DFT results

PBEsol predicts that Al4As3Sb in R3m (+2% uniaxial strain along [0001]) has a hole mass (harmonic mean over directions) of 0.241 m_e, an energy relative to the unstrained cell of 3.420 meV/atom and a uniaxial stress, positive in tension of 2.281 GPa.